Within RPBE, orthorhombic Ba₂MnO₃ (2 1 0) (Pnma) is found to have an E_ad of H using RPBE of -0.20 eV.

Within RPBE, tetragonal ZrGeAs (0 0 1) (P4/nmm) is found to have an E_ad of H using RPBE of -0.19 eV.

Within RPBE, monoclinic NiSn (1 0 0) (C2/m) is found to have an E_ad of H using RPBE of -0.38 eV.

monoclinic NbCu₂Au₁₅In₂ (3 2 1̄) (C2/m) was studied in RPBE, where its E_ad of H using RPBE equals 0.02 eV.

Within RPBE, tetragonal Cr₄GaB₄ (0 0 1) (P4̄m2) is found to have an E_ad of H using RPBE of -0.28 eV, an E_ad of S using RPBE of -0.89 eV and a difference in energy of adsorption (H minus S) at the GGA-RPBE level of 0.60 eV.

The (100) surface of CaPdTe (F-43m) was studied in RPBE, where its E_ad of H using RPBE equals 0.59 eV.

trigonal Ni₂Pd₅ (0001) (P3̄) (slab: large) was studied in RPBE, where its E_ad of H using RPBE equals -0.24 eV, its E_ad of S using RPBE equals -0.84 eV and its difference in energy of adsorption (H minus S) at the GGA-RPBE level equals 0.61 eV.

Within RPBE, tetragonal RuZn₃ (1 1 2) (I4/mmm) is found to have an E_ad of H using RPBE of -0.29 eV, an E_ad of S using RPBE of -1.11 eV and a difference in energy of adsorption (H minus S) at the GGA-RPBE level of 0.82 eV.

Within RPBE, the (0001) surface of W3Zn5Al10 (P321) (slab: large) is found to have an E_ad of H using RPBE of -0.40 eV.

Within RPBE, monoclinic Na₂PtCuSn₂ (0 1 1) (P2₁/c) is found to have an E_ad of H using RPBE of -0.15 eV, an OH adsorption energy (RPBE) of -0.41 eV and a RPBE-calculated ΔE_ads(H) − ΔE_ads(OH) of 0.26 eV.

Within RPBE, tetragonal Mg₂PtAu (1 1 1) (P4/mmm) is found to have an E_ad of H using RPBE of -0.45 eV, a CO adsorption energy (RPBE) of -1.06 eV and a RPBE-calculated ΔE_ads(H) − ΔE_ads(CO) of 0.61 eV.

tetragonal Ni₂Pt₂Zn₃Ge (1 0 4) (P4/mmm) (slab: large) was studied in RPBE, where its E_ad of H using RPBE equals -0.19 eV, its E_ad of S using RPBE equals -1.03 eV and its difference in energy of adsorption (H minus S) at the GGA-RPBE level equals 0.84 eV.